Simulation summary

* Ag2HgS3SeSn (Cm): HSE atomic volume 26 A^3/atom
* MoTa4Ti (C2/m), -1.5% uniaxial strain along [100]: PET-OMat-S (machine-learned potential) strain energy 1.825 meV atom⁻¹, uniaxial tensile stress (negative in compression) -2.213 GPa